Simulation summary

- Mg5ZrTa2N8 (space group Cm): r2SCAN bulk modulus 120 GPa
- tantalum monoboride (space group Pnma), spin-orbit: if heavy: the Boltzmann equation for a metal (on r2SCAN's electron-phonon coupling, with PBEsol's spin-orbit correction) phonon-limited resistivity at 300 K 13.31 μΩ cm, phonon-limited resistivity at 300 K along the best direction in r2SCAN, with any correction for spin-orbit coupling 11.32 μΩ cm, ratio of the highest to the lowest resistivity by direction in r2SCAN, with any correction for spin-orbit coupling 1.44, mean free path of electrons at 300 K in r2SCAN, with any correction for spin-orbit coupling 17.6 nm, Drude lifetime of the electrons at 300 K in r2SCAN, with any correction for spin-orbit coupling 24.3 fs, resistivity at 300 K of a square wire 8 nm wide in r2SCAN, with any correction for spin-orbit coupling 31.0 μΩ cm [measured: TaB (orthorhombic, Cmcm): resistivity 100 μΩ cm (298 K)]
- Pt2Ga2O7 (space group P2/m): r2SCAN bulk modulus 193 GPa
- CuSeS (space group P2_13): r2SCAN+rVV10, from the optical spectrum plasma energy of the free electrons 3.97 eV
- Ga2CN (space group P-4m2): r2SCAN, from the Fermi surface mean plasma frequency 4.79 eV
- BiPd3Te2 (space group P6_3/mmc): r2SCAN+rVV10 plasma frequency along a 5.02 eV, plasma frequency along b 5.02 eV, plasma frequency along c 5.16 eV, highest plasma frequency of any direction 5.16 eV
- InGaSe3 (space group R3m): r2SCAN+rVV10 shear modulus 19 GPa, Young's modulus 48 GPa
- Ta3SiO6 (space group R-3): r2SCANh (remark: without LO-TO splitting) highest zone-center phonon 830 cm-1
- TiVO4 (space group P-421m): r2SCAN+U calculated least direct gap 1.03 eV
- YTaN2 (space group P63/mmc): r2SCAN formation energy -1.64 eV/atom
- Ge3Se2S (space group P-3m1): r2SCAN+rVV10 volume 22.9 Å³/atom
- rock-salt scandium bismuthide: r2SCAN, harmonic lowest optical phonon at Γ (negative if imaginary) by r2SCAN 187 cm⁻¹, highest phonon at Γ without the LO shift by r2SCAN 187 cm⁻¹, lowest phonon among the waves that double the cell (negative if imaginary) by r2SCAN 53 cm⁻¹, most imaginary phonon (negative, or 0 if there is none) by r2SCAN 0 cm⁻¹, top of the phonon spectrum by r2SCAN 228 cm⁻¹, mean phonon frequency by r2SCAN 128 cm⁻¹
- ordered Mg0.9375Cd0.0625Te2 (space group R-3): HSEsol calculated band gap with spin-orbit coupling 1.65 eV, density 5.51 g/cm³, energy above competing phases 4 meV/atom
- Ca2(O2)F2 (space group P63/mmc): a learned potential, harmonic, on a structure that the potential relaxed and DFT didn't lowest optical phonon at Γ (negative if imaginary) by a learned potential 97 cm⁻¹, highest phonon at Γ without the LO shift by a learned potential 924 cm⁻¹, lowest phonon among the waves that double the cell (negative if imaginary) by a learned potential 53 cm⁻¹, most imaginary phonon (negative, or 0 if there is none) by a learned potential 0 cm⁻¹, top of the phonon spectrum by a learned potential 924 cm⁻¹, mean phonon frequency by a learned potential 283 cm⁻¹
- Tl2MgF4 (space group I4/mmm): HSE06 calculated least direct gap 4.74 eV
- Ni3GaTe2 (space group R3m): r2SCAN plasma energy in r2SCAN 4.00 eV, resistivity at 300 K of a square wire 8 nm wide in r2SCAN 22.6 μΩ cm, phonon-limited resistivity at 77 K by Ziman's formula in r2SCAN 3.72 μΩ cm, Drude lifetime of the electrons at 300 K in r2SCAN 14.0 fs, rise of the phonon-limited resistivity with temperature at 300 K in r2SCAN 0.358 % per K, ratio of the highest to the lowest resistivity by direction 39.33
- AgScO2 (space group P6_3/mmc): r2SCAN density 5.57 g/cm³, energy above competing phases -31 meV/atom, cohesive energy 5.63 eV/atom
- TaW3O12(NO2) (space group R-3m), element: O: HSE06, with a core hole range of the O 1s binding energies over the sites in HSE06 8.21 eV
- Sc2Zr8Ir9AuSb10 (space group Cm): r2SCAN electronic permittivity by r2SCAN 14.98
- vanadium disilicide (space group F222), (101) facet: r2SCAN surface energy 2.22 J/m2
- nitrogen oxide trifluoride (space group Pnma), (011) facet: r2SCAN+rVV10 surface energy 0.05 J/m2
- BaSn2Bi2 (space group R-3m): r2SCAN density 7.19 g/cm³, energy above competing phases 73 meV/atom, states at Fermi level 0.03 per eV per atom
- Pr2Cu2O5 (space group Pbam): r2SCAN+U density 7.27 g/cm³, energy above competing phases 17 meV/atom
- GaSi4As (space group P63mc), (10-12) surface: r2SCAN+rVV10 (remark: may be polar) surface energy 1.44 J/m2
- Ba2Sb3As (space group Pm): r2SCAN+rVV10 volume 33.9 Å³/atom
- lithium vanadium oxyfluoride (space group P-3m1), temperature: 300: r2SCAN+U (remark: without scattering by spins) lattice thermal conductivity in its best direction at 300 K by the Boltzmann equation in r2SCAN+U 9.98 W/(m K), mean lattice thermal conductivity with one isotope of each element at 300 K by the Boltzmann equation in r2SCAN+U 7.57 W/(m K), lattice thermal conductivity along a at 300 K by the Boltzmann equation in r2SCAN+U 9.15 W/(m K), lattice thermal conductivity along b at 300 K by the Boltzmann equation in r2SCAN+U 9.98 W/(m K), lattice thermal conductivity along c at 300 K by the Boltzmann equation in r2SCAN+U 3.52 W/(m K)
- KTiO(NO3)3 (space group P2_1): HSE06 calculated band gap 4.52 eV
- BeB2S4 (space group I-4): DD-RSH-CAM calculated band gap 3.66 eV
- Sr3SnS4 (space group R-3m): r2SCAN density 3.91 g/cm³, energy above competing phases 52 meV/atom, cohesive energy 4.48 eV/atom
- Ba3Al2ThO8 (space group Pc): Boltzmann equation in the hybrid HSE06 mean width of the phonons, as a share of their frequency, at 600 K by the Boltzmann equation in HSE06 8.01 %
- Ba2SiSb4 (space group Cm): r2SCAN volume 33.8 Å³/atom
- CsCuZnTiSe4 (space group Ama2): HSEsol, of the electrons alone, at long wavelengths birefringence 0.182, refractive index 2.203